DFT results

Within hybrid DFT (HSE06), Mg3Te2Se in Cc is found to have a computed VBM–CBM gap of 3.20 eV.
HfNbCu in P4/nmm was studied in DFT (r2SCAN), where its second-order elastic constant C11 equals 211 GPa, its second-order elastic constant C12 equals 105 GPa, its second-order elastic constant C13 equals 112 GPa, its second-order elastic constant C33 equals 234 GPa, its second-order elastic constant C44 equals 55.3 GPa and its second-order elastic constant C66 equals 68.8 GPa.
Within r²SCAN+rVV10, BaLaAuTe3 in P21/m is found to have a conduction-band density-of-states effective mass of 0.56 m₀, an effective density of states in the conduction band at 300 K of 1e+19 cm⁻³, an E_CB2 − E_CB1 of 0.37 eV, a hole mass of 0.70 m₀, a valence-band density-of-states effective mass of 1.5 m₀ and a valence-band effective DOS at 300 K of 4.6e+19 cm⁻³.
Sr2Pd3BiSb4 in P-4m2 was studied in r²SCAN+rVV10, where its formation energy per atom equals -0.63 eV per atom.